Simulation summary

*H₂O → *OH + *H on CH₂CHCH₂*-precovered Ir(211), 1.8 CH₂CHCH₂* nm⁻² (1.09 nm² cell) was studied in r²SCAN+rVV10//rev-vdW-DF2 (remark: not checked against measurements), where its reaction energy with each species adsorbed separately equals -0.80 eV.

the splitting of surface-bound N₂H₄ into 2 surface-bound NH₂ fragments on the (0001) face of ruthenium already carrying 2.9 CH₂CHCH₂ per square nanometer (1.02 nm² cell) was studied in optB88-vdW//rev-vdW-DF2 (remark: not checked against measurements), where its reaction energy with each species adsorbed separately equals -1.95 eV.

Within RPBE//rev-vdW-DF2, the reaction Ni(tmeda)(C2H4)Cl* → Ni(tmeda)Cl* + C2H4* on Al-terminated Ni2Al3(10-11) (tmeda: tetramethylethylenediamine) (remark: this method puts whole depositions too far uphill) is found to have a reaction energy with each species adsorbed separately of -1.90 eV.

HCl(ads) → Cl(ads) + H(ads) on Ni/Si-terminated NiSi(111) with a preadsorbed Cl coverage of 6.9 nm⁻² (1.16 nm² cell) was studied in r²SCAN+rVV10//rev-vdW-DF2 (remark: not checked against measurements; the layer rearranges into a higher form than its reference, and a lower one may exist), where its reaction energy with each species adsorbed separately equals -0.59 eV.

Al(CH₃)₃I* + Cu* → Al(CH₃)₂I* + Cu(CH₃)* on η2-CuAl(001) (axes b < c < a) with mixed Al/Cu termination was studied in r²SCAN+rVV10//rev-vdW-DF2 (remark: this method puts whole depositions too far uphill), where its reaction energy with each species adsorbed separately equals -1.07 eV.

Within r²SCAN+rVV10, the ligand transfer F* + Al(CH3)3 → CH3* + AlF(CH3)2, which hands CH3 to a top Al atom (originally bonded to 3 O and 3 F; already with 2 CH3 in place of as many F) on fluorinated α-Al₂O₃(0001) with 15.3 F/nm² (1.37 nm² cell) (remark: not checked against measurements; a surface atom is also pulled from its site; other bonds change too) is found to have a net reaction energy including product desorption, relative to the separated reactants of 1.70 eV, a reaction energy to the adsorbed products, referenced to the separated reactants, excluding desorption of 0.50 eV and an energy to desorb the gaseous product of 1.21 eV.

Within r²SCAN+rVV10, the reaction B-O + HBr → B-Br + H-O of one molecule with one B-O bond in amorphous Si₂₈B₆P₄O₇₅ (BPSG, 3 B : 2 P : 14 Si) (at one 1.37 Å bond picked for a low transition state, with the attacked B bonded to 3 O, and the leaving O to 1 B and 1 Si at an angle of 118° to the bond) (remark: this method missed its lab check on reaction energies; the glass is a bond-switching model; the attacked bond doesn't fully break) is found to have a ΔE_r with respect to the isolated gas molecule and the empty glass host (exothermic if < 0) of 0.43 eV.

the reaction Mo((CH3)3CN)2(N(CH3)2)2* → Mo((CH3)3CN)2(N(CH3)2)* + N(CH3)2* on Si-terminated Mo5Si3(110) was studied in RPBE//rev-vdW-DF2 (remark: this method puts whole depositions too far uphill), where its reaction energy with each species adsorbed separately equals -0.44 eV.

Within ωB97M-V//r²SCAN+rVV10, the etch step (*N)2SiF2 + HF(g) + NH3(g) → (*N)SiF3 + *NH + NH3(g) (HF breaking the Si-N back bond, with NH3 as the proton's relay; once the site has reacted with 1 HF; the site also has a dative bond to *NH2) on β-Si₃N₄(0001) with a NH₂ coverage of 6.0 nm⁻² and a NH coverage of 6.0 nm⁻² (1.50 nm² cell) (remark: not checked against measurements; other bonds change too) is found to have a best-site net reaction energy including product desorption, relative to the separated reactants of -1.59 eV.

Within r²SCAN+rVV10//rev-vdW-DF2, the reaction Ta(NH2)Cp(CO)2* → TaCp(NH)(CO)2* + H* on N-terminated ε-TaN(10-11) (remark: this method puts whole depositions too far uphill) is found to have a reaction energy with each species adsorbed separately of -1.21 eV.

Within RPBE//r²SCAN+rVV10, the etch step CCl4(g) → CCl3 (near the surface, with no covalent bond to it) + Cl (on 1 Sn), where the CCl3 is held as a cation (CCl4 breaking its C-Cl bond) on pristine (110) facet of rutile-phase SnO₂ (1.29 nm² cell) (remark: not checked against measurements; sensitive to the slab's thickness; the product is barely a minimum) is found to have a relative energy of the product (separated reactants = 0) of 0.60 eV.

The reaction Si-O + HF → Si-F + H-O of one molecule with one Si-O bond in La₂Si₂O₇ in the amorphous state (at one 1.64 Å bond picked for a low product, with the attacked Si bonded to 4 O, and the leaving O to 1 Si and 2 La at angles of 96° and 108° to the bond) was studied in r²SCAN+rVV10 (remark: this method missed its lab check on reaction energies; a learned potential made the glass; other bonds change too; the search is unsure in glasses with a metal), where its ΔE_r with respect to the isolated gas molecule and the empty glass host (exothermic if < 0) equals -1.39 eV.

HCN_ads → CN_ads + H_ads on aluminum-terminated NiAl(100) was studied in RPBE//rev-vdW-DF2 (remark: not checked against measurements), where its reaction energy with each species adsorbed separately equals 0.28 eV.

the reaction CHCHCCHO* → CHCHCCO* + H* on Rh(100) was studied in optB88-vdW//rev-vdW-DF2 (remark: not checked against measurements), where its reaction energy with each species adsorbed separately equals 0.23 eV.

Within r²SCAN+rVV10, the etch step *TaBr + *Br → TaBr2(g) (the Ta is an adatom, and takes Br from the terrace) on Ta(110) + 0.8 Br nm⁻² (terrace) (1.23 nm² cell) (remark: not checked against measurements) is found to have an E_rxn to the adsorbed product state of 0.34 eV.

the reaction SiH2F* → SiH2* + F* on Pt(111) was studied in r²SCAN+rVV10//rev-vdW-DF2 (remark: not checked against measurements), where its reaction energy with each species adsorbed separately equals 1.30 eV.

the reaction Zn(C2H5)2* + WOCl4* → Zn(C2H5)2Cl* + WOCl3* on W(110) was studied in optB88-vdW//rev-vdW-DF2 (remark: this method puts whole depositions too far uphill; a bond is so stretched that an adsorbate may be little more than its pieces), where its reaction energy with each species adsorbed separately equals 0.34 eV.

The reaction Si-O + CH3OH → Si-OCH3 + H-O of one molecule with one Si-O bond in porous OSG low-k dielectric (SiCOH) with Si:CH3 = 3:2 (represented by Si₂₇C₁₈O₄₅H₅₄) (at one 1.61 Å bond picked for a low transition state, with the attacked Si bonded to 4 O, and the leaving O to 2 Si at an angle of 148° to the bond) was studied in rev-vdW-DF2 on r²SCAN+rVV10 geometries (remark: the same calculation in r2SCAN+rVV10 missed its lab check on reaction energies; the glass is a bond-switching model), where its ΔE_r with respect to the isolated gas molecule and the empty glass host (exothermic if < 0) equals -0.23 eV.

The ligand transfer F* + AlCl(CH3)2 → Cl* + AlF(CH3)2, which hands Cl to the added Zn atom (originally bonded to 5 F) on ZnF2(110) with one added ZnF2 unit (1.65 nm² cell) was studied in RPBE//r²SCAN+rVV10 (remark: not checked against measurements; the product has a lower form), where its net reaction energy including product desorption, relative to the separated reactants equals -0.80 eV and its energy to desorb the gaseous product equals 0.84 eV.

the decomposition step of surface-bound cyclic C(CC)CHCHCHCH to cyclic C(CC)CCHCHCH plus adsorbed H on Al/Ru-terminated RuAl(110) was studied in RPBE//rev-vdW-DF2 (remark: not checked against measurements), where its reaction energy with each species adsorbed separately equals -0.01 eV.

the surface step Ti(CH₃)Cl₃* + H* → Ti(CH₃)Cl₂* + HCl* on the Si/Ti-terminated (0001) face of Ti₅Si₃ was studied in rev-vdW-DF2 (remark: this method puts whole depositions too far uphill; the program warned about an electronic state), where its reaction energy with each species adsorbed separately equals 1.79 eV.

The etch step Cl(g) → Cl (on its neighbour Si), with none of the surface's bonds parted (the first reaction of Cl• near the Si-Si back bond of (*Si)2(*SiCl)SiCl; doped with As; As in place of a subsurface Si, two bonds from the site) on (2×1)-reconstructed Si(100) carrying one Cl on every dimer atom (1.18 nm² cell) was studied in rev-vdW-DF2//r²SCAN+rVV10 (remark: not checked against measurements; the product is barely a minimum; without the halogen atom's spin-orbit coupling), where its energy of reaction, separated reactants to product equals -2.68 eV.

NH₃* + O* → NH₂* + OH* on the Si-terminated HfSi(210) surface (b < c < a) was studied in optB88-vdW//rev-vdW-DF2 (remark: not checked against measurements), where its reaction energy with each species adsorbed separately equals 0.94 eV.

Within rev-vdW-DF2, the reaction CH3* → CH2* + H* on Si-terminated NbSi2(10-12) precovered with 7.8 CH3 per nm² (1.53 nm² cell) (remark: not checked against measurements; the surface itself rearranges; the layer rearranges into a higher form than its reference, and a lower one may exist; an adsorbed state may be short-lived; may include a further rebuilding of the surface) is found to have a reaction energy with each species adsorbed separately of -0.13 eV.